Relaxed structures from a DFT study of F on S's site next to Nb on Mo's site in MoS2 (P63/mmc); 2H polytype, at the measured lattice

They can include metastable forms, forms that only their symmetry keeps from distorting, and reference structures, such as a clean host or a free molecule. Many lattices were held, and may come from another functional. Learned potentials proposed many of the starting structures, and made any amorphous part.

A supercell with the defect (1 F, 39 Mo, 1 Nb and 79 S atoms), relaxed in r2SCAN:
120
Lattice="12.676 0 0 1.5845 -2.7444 -12.324 1.5845 13.7222 0" pbc="T T T"
S 3.192 -1.819 -10.812
S 6.343 -1.815 -10.785
S 9.504 -1.798 -10.802
S 12.647 -1.838 -10.834
S 4.752 0.925 -10.776
S 7.915 0.924 -10.779
S 11.07 0.912 -10.795
S 14.271 0.943 -10.812
S 3.17 3.67 -10.783
S 6.334 3.668 -10.781
S 9.502 3.662 -10.783
S 12.67 3.668 -10.789
S 4.748 6.414 -10.785
S 7.924 6.41 -10.789
S 11.093 6.411 -10.789
S 14.258 6.407 -10.783
S 3.151 9.145 -10.797
S 12.694 9.141 -10.803
S 6.34 9.154 -10.793
S 9.513 9.161 -10.793
Nb 1.574 -0.912 -9.255
Mo 11.085 -0.913 -9.267
Mo 14.252 10.067 -9.268
Mo 4.761 -0.908 -9.226
Mo 7.926 -0.909 -9.224
Mo 3.169 1.845 -9.225
Mo 6.335 1.84 -9.224
Mo 9.503 1.832 -9.225
Mo 12.66 1.83 -9.244
Mo 4.75 4.588 -9.228
Mo 7.921 4.583 -9.23
Mo 11.088 4.583 -9.233
Mo 14.257 4.579 -9.23
Mo 3.162 7.329 -9.228
Mo 6.339 7.328 -9.236
Mo 9.511 7.33 -9.237
Mo 12.675 7.328 -9.229
Mo 4.742 10.063 -9.247
Mo 7.926 10.075 -9.237
Mo 11.111 10.082 -9.25
F 14.244 11.889 -8.017
S 1.565 0.93 -7.666
S 4.749 0.922 -7.673
S 7.919 0.922 -7.67
S 11.099 0.892 -7.69
S 3.167 3.673 -7.672
S 6.336 3.673 -7.673
S 9.506 3.667 -7.677
S 12.667 3.658 -7.683
S 4.753 6.42 -7.677
S 7.925 6.418 -7.681
S 11.089 6.414 -7.679
S 14.256 6.408 -7.675
S 3.148 9.181 -7.693
S 6.334 9.159 -7.688
S 9.522 9.167 -7.69
S 12.692 9.178 -7.689
S 4.752 11.881 -7.668
S 7.927 11.897 -7.674
S 11.122 11.901 -7.687
S 1.582 -0.92 -4.637
S 4.753 -0.918 -4.636
S 7.923 -0.918 -4.636
S 11.096 -0.92 -4.636
S 3.169 1.826 -4.636
S 6.337 1.827 -4.636
S 9.507 1.826 -4.637
S 12.675 1.826 -4.636
S 1.584 4.571 -4.636
S 4.753 4.572 -4.635
S 7.922 4.572 -4.636
S 11.091 4.571 -4.636
S 3.169 7.316 -4.636
S 6.337 7.316 -4.635
S 9.507 7.316 -4.635
S 12.676 7.316 -4.636
S 4.752 10.06 -4.636
S 7.922 10.06 -4.636
S 11.092 10.06 -4.637
S 14.261 10.064 -4.636
Mo 1.584 0.911 -3.082
Mo 4.753 0.912 -3.081
Mo 7.922 0.913 -3.082
Mo 11.092 0.912 -3.082
Mo 3.169 3.656 -3.082
Mo 6.338 3.657 -3.081
Mo 9.507 3.657 -3.082
Mo 12.676 3.656 -3.081
Mo 1.584 6.401 -3.081
Mo 4.753 6.401 -3.08
Mo 7.922 6.401 -3.081
Mo 11.091 6.401 -3.081
Mo 3.169 9.146 -3.081
Mo 6.337 9.146 -3.081
Mo 9.507 9.146 -3.082
Mo 12.677 9.146 -3.082
Mo 4.753 11.89 -3.082
Mo 7.922 11.89 -3.082
Mo 11.092 11.89 -3.082
Mo 14.261 11.889 -3.078
S 3.169 1.827 -1.527
S 6.338 1.828 -1.527
S 9.507 1.828 -1.529
S 12.676 1.827 -1.527
S 1.585 4.571 -1.527
S 4.753 4.572 -1.526
S 7.922 4.572 -1.527
S 11.09 4.571 -1.527
S 3.168 7.316 -1.526
S 6.338 7.316 -1.526
S 9.507 7.316 -1.527
S 12.676 7.316 -1.527
S 1.584 10.059 -1.526
S 4.753 10.061 -1.526
S 7.922 10.061 -1.527
S 11.092 10.06 -1.528
S 3.17 12.805 -1.525
S 6.338 12.805 -1.527
S 9.507 12.805 -1.528
S 12.675 12.805 -1.527
